{"formula": "amorphous SiO2 with 4.1 OH groups/nm²", "case": "Si atom (in a molecule with no bond to the surface; bonded to N and 3 C) of intact adsorbed trimethyl(pyrrolidino)silane, coverage 0.69 per nm²", "xc": "HSE06 ΔSCF on r2SCAN+rVV10 geometries", "remark": "not checked against measurements; one small patch, and a learned potential made the glass; the surface is metastable, as it has a lower form; at best metastable, as a reacted form is lower", "core-level Si 2p3/2 binding-energy shift (relative to Si bonded to N and 3 C in gaseous SiMe3(NC4H8)) [eV]": 0.68}
{"formula": "ZrO2(-111) (monoclinic, hydroxylated, bridging OH at 4.5 nm⁻²)", "case": "Si atom (bonded to N and 3 C) of intact adsorbed SiMe3(NMe2), coverage 0.75 per nm²", "xc": "PBEsol ΔSCF on r2SCAN+rVV10 geometries", "remark": "not checked against measurements; a bond of the surface opens", "chemical shift of the silicon 2p3/2 binding energy relative to Si with one N and 3 C neighbours in N,N-dimethyltrimethylsilylamine vapour [eV]": -0.28}